interstitial-type O defect near the boundary of non-crystalline HfO2 on non-crystalline Al2O3, 1.8 Å into the amorphous HfO2 from interface 1, bonded to 2 Al + 1 O at charge +2, bonded to 4 Al at charge -2
functional: TASK
remark: one site in one model; a metastable level in HSE06; the glass itself may hold the carrier; the defect moves or rebonds away from this site; not converged with the cell's size; its depth differs with its charge; the same calculation in HSE06 missed its lab check
0/-1 trap level above the valence band edge of amorphous HfO2: 0.48 eV

near-interfacial V_O defect (neighbor substitution: 2 Hf → 2 Al) in the all-amorphous HfO2/SiO2 heterostructure, 1.2 Å into the amorphous HfO2 from interface 1
functional: hybrid DFT (HSE06)
remark: one site in one model; the glass itself may hold the carrier; a nearby site is lower; a lower state of another sort isn't counted; includes a wider rearrangement of the stack; this method missed its lab check
0/-2 trap level above the valence band edge of amorphous HfO2: 5.40 eV